Compound  System  Method  Remark  Result
antipolar orthorhombic Pbca HfO2 with cation fractions of 12.5% gadolinium and 12.5% niobium  stress-free, one quasi-random Hf24Gd4Nb4O64 cell  r2SCAN+rVV10  -  mean net Bader charge of Gd 2.20 e; mean net Bader charge of Hf 2.73 e; mean net Bader charge of Nb 2.87 e; mean net Bader charge of O -1.34 e
antipolar orthorhombic (Pbca) ZrO2 with Gd on 3.12% of the cation sites, Sc on 3.12% of the cation sites and compensating vacancies on 1.56% of the O sites  stress-free, one quasi-random Zr30GdScO63 cell  r2SCAN+rVV10  -  mean net Bader charge of Gd 2.18 e; mean net Bader charge of Zr 2.69 e; mean net Bader charge of Sc 2.14 e; mean net Bader charge of O -1.35 e
polar orthorhombic (Pca21) HfO2 with Gd on 6.25% of the cation sites and compensating vacancies on 1.56% of the O sites  (111) film at +2% biaxial strain, one quasi-random Hf30Gd2O63 cell  r2SCAN+rVV10  -  mean net Bader charge of Gd 2.20 e; mean net Bader charge of Hf 2.73 e; mean net Bader charge of O -1.37 e
gadolinium and gallium co-doped monoclinic ZrO2 (P21/c) on 6.25% and 6.25% of cation sites respectively, with 3.12% of O sites vacant for charge compensation  stress-free, one quasi-random Zr28Gd2Ga2O62 cell  r2SCAN+rVV10  -  mean net Bader charge of Gd 2.21 e; mean net Bader charge of Zr 2.68 e; mean net Bader charge of Ga 1.99 e; mean net Bader charge of O -1.34 e
Hf0.5Zr0.5O2 (polar orthorhombic, Pca2_1) co-doped with Gd on 12.5% and Ti on 6.25% of cation sites, with charge-compensating vacancies on 3.12% of the O sublattice  stress-free, one quasi-random Hf13Zr13Gd4Ti2O62 cell  r2SCAN+rVV10  the polar phase is strongly distorted  mean net Bader charge of Gd 2.21 e; mean net Bader charge of Hf 2.72 e; mean net Bader charge of Zr 2.68 e; mean net Bader charge of Ti 2.33 e; mean net Bader charge of O -1.35 e
polar orthorhombic (Pca21) ZrO2 with Gd on 12.5% of the cation sites and compensating vacancies on 3.12% of the O sites  (001) film at 0% biaxial strain, one quasi-random Zr28Gd4O62 cell  r2SCAN+rVV10  a more distorted form of the stress-free polar phase is lower  mean net Bader charge of Gd 2.22 e; mean net Bader charge of Zr 2.68 e; mean net Bader charge of O -1.35 e
polar orthorhombic (Pca21) ZrO2 with Gd on 6.25% of the cation sites, Sc on 6.25% of the cation sites and compensating vacancies on 3.12% of the O sites  stress-free, one quasi-random Zr28Gd2Sc2O62 cell  r2SCAN+rVV10  a more distorted form of the stress-free polar phase is lower  mean net Bader charge of Gd 2.20 e; mean net Bader charge of Zr 2.68 e; mean net Bader charge of Sc 2.12 e; mean net Bader charge of O -1.35 e
antipolar orthorhombic (Pbca) HfO2 with Gd on 3.12% of the cation sites and Ta on 3.12% of the cation sites  stress-free, one quasi-random Hf30GdTaO64 cell  r2SCAN+rVV10  -  mean net Bader charge of Gd 2.21 e; mean net Bader charge of Hf 2.73 e; mean net Bader charge of Ta 3.04 e; mean net Bader charge of O -1.36 e
P21/c Hf0.5Zr0.5O2 with 12.5% of the cations replaced by Gd, charge-balanced by O vacancies at 3.12% site concentration  clamped to the polar phase's (001) plane at 0% biaxial strain, in its own lowest orientation, one quasi-random Hf14Zr14Gd4O62 cell  r2SCAN+rVV10  -  mean net Bader charge of Gd 2.20 e; mean net Bader charge of Hf 2.71 e; mean net Bader charge of Zr 2.67 e; mean net Bader charge of O -1.36 e
antipolar orthorhombic (Pbca) ZrO2 with Gd on 6.25% of the cation sites and compensating vacancies on 1.56% of the O sites  clamped to the polar phase's (001) plane at +1% biaxial strain, in its own lowest orientation, one quasi-random Zr30Gd2O63 cell  r2SCAN+rVV10  -  mean net Bader charge of Gd 2.19 e; mean net Bader charge of Zr 2.69 e; mean net Bader charge of O -1.35 e
Gd,Ce-codoped t-Hf0.5Zr0.5O2 (P42/nmc) with 12.5% Gd and 6.25% Ce on the cation sublattice and 3.12% of O sites vacant for charge compensation  stress-free, one quasi-random Hf13Zr13Gd4Ce2O62 cell  r2SCAN+rVV10  the tetragonal cell is distorted, and is tetragonal only on average; nearer to cubic than to tetragonal  mean net Bader charge of Gd 2.22 e; mean net Bader charge of Hf 2.72 e; mean net Bader charge of Zr 2.69 e; mean net Bader charge of Ce 2.39 e; mean net Bader charge of O -1.36 e
Gd,Ce-codoped t-HfO2 (P42/nmc) with 12.5% Gd and 6.25% Ce on the cation sublattice and 3.12% of O sites vacant for charge compensation  stress-free, one quasi-random Hf26Gd4Ce2O62 cell  r2SCAN+rVV10  the tetragonal cell is distorted, and is tetragonal only on average  mean net Bader charge of Gd 2.22 e; mean net Bader charge of Hf 2.73 e; mean net Bader charge of Ce 2.41 e; mean net Bader charge of O -1.36 e
orthorhombic antipolar Hf0.5Zr0.5O2 (space group No. 61, Pbca) containing gadolinium on 6.25% of its cation sites and charge-balancing oxygen vacancies on 1.56% of its O sites  clamped to the polar phase's (111) plane at +1% biaxial strain, in its own lowest orientation, one quasi-random Hf15Zr15Gd2O63 cell  r2SCAN+rVV10  -  mean net Bader charge of Gd 2.20 e; mean net Bader charge of Hf 2.73 e; mean net Bader charge of Zr 2.69 e; mean net Bader charge of O -1.36 e
gadolinium and silicon co-doped monoclinic Hf0.5Zr0.5O2 (P21/c) on 12.5% and 6.25% of cation sites respectively, with 3.12% of O sites vacant for charge compensation  stress-free, one quasi-random Hf13Zr13Gd4Si2O62 cell  r2SCAN+rVV10  -  mean net Bader charge of Gd 2.21 e; mean net Bader charge of Hf 2.71 e; mean net Bader charge of Zr 2.67 e; mean net Bader charge of Si 3.30 e; mean net Bader charge of O -1.38 e
Pbcn-phase HfO2 with Gd substituting 6.25% of the cations, compensated by O vacancies at 1.56% of O sites  stress-free, one quasi-random Hf30Gd2O63 cell  r2SCAN+rVV10  -  mean net Bader charge of Gd 2.21 e; mean net Bader charge of Hf 2.73 e; mean net Bader charge of O -1.37 e
(Gd, Ge)-codoped Hf0.5Zr0.5O2 in the antipolar Pbca structure (12.5% and 6.25% cation substitution, respectively, with compensating vacancies at 3.12% of O sites)  stress-free, one quasi-random Hf13Zr13Gd4Ge2O62 cell  r2SCAN+rVV10  -  mean net Bader charge of Gd 2.21 e; mean net Bader charge of Hf 2.72 e; mean net Bader charge of Zr 2.67 e; mean net Bader charge of Ge 2.48 e; mean net Bader charge of O -1.35 e